Formula & Symmetry & System & Method & Remark & Result & expt. \\
\hline
PdCu2Sn4 & R-3m & (10-11) surface, 7.3 Å film & DFT-PBEsol & - & surface energy 0.78 J/m2 & - \\
tetragonal NbMoCr₂C₂ & P4mm & neutral hydrogen interstitial, 24-atom cell & SCAN+rVV10 & - & density of states within about 0.4 eV of the Fermi level 0.606 states/eV per atom & - \\
graphite (carbon) & P6₃/mmc & substitutional aluminum atom (site 1 of 2), 1 in 48 & DFT-HSE06 & - & calculated widest gap near the Fermi level 0.414 eV; calculated gap between filled and empty levels 0.000 eV & undoped C (graphite, P63/mmc): band gap = 0.0 eV (0 K) \\
monoclinic Cu₄Tl₃InTe₈ & C2 & - & DFT-PBEsol & - & density 6.839 g/cm³; mean distance to the nearest neighbour 2.627 Å; lattice constant a 8.811 Å; lattice constant b 12.51 Å; lattice constant c 8.822 Å; β of the conventional cell 90.01 ° & - \\
tetragonal Ta₂Ru & P4/mmm & - & r2SCAN+D3(BJ) & - & volume 16.3 Å³/atom & - \\
SrMnF6 & R-3m & (11-20) surface, 3.6 Å film & PET-OMat-S (machine-learned potential) & - & surface energy 0.19 J/m2 & - \\
monoclinic CuHg₂AlTe₃Se & Pc & - & DFT-r2SCAN & - & mean electron mass 0.05 m_e & - \\
rhombohedral AsP & R-3m & tellurium substitutional on phosphorus, 1 in 26 & r2SCAN+D3(BJ) & - & substitution energy 1.44 eV & - \\
Sc5CNCl7 & P-1 & far pair & DFT-HSE06 & doubtful: it includes the strain energy of another functional's geometry & interaction energy of the pair (negative for attraction) -1.010 eV & - \\
hexagonal Sc₃Zn₄Sn₂ & P-62m & - & PBEsol+SOC & doubtful: it includes the strain energy of another functional's geometry & energy of formation -0.47 eV/atom & - \\
orthorhombic Cs₂PdH₂ & Pnnm & - & DFT-r2SCAN & - & volume 32.7 Å³/atom & - \\
monoclinic Nb₆CP₂(110) surface & C2/m & 12.7 Å film & HSEsol & - & work function 3.68 eV & - \\
monoclinic Pt₂Ag(001) surface & P2₁/m & 8.3 Å film & DFT-PBEsol & - & work function 4.78 eV & - \\
TiRhPtZn & I-4m2 & Mn substituting for Rh, 20% Mn & DFT-r2SCAN & - & lattice constant a 4.018 Å; lattice constant c 7.115 Å; mean distance from the doped site to its 12 nearest neighbours 2.755 Å; change in volume per atom 0.601 % & - \\
Hf5TaC6 & C2/m & (010) surface, 14.6 Å film & DFT-HSE06 & - & work function 3.25 eV & - \\
In2TeS & Pmn21 & neutral In-on-Te antisite, 32-atom cell & DFT-PBEsol & - & mean outward shift of the defect site's first shell of neighbours 0.116 Å; largest shift of a host atom 0.396 Å & - \\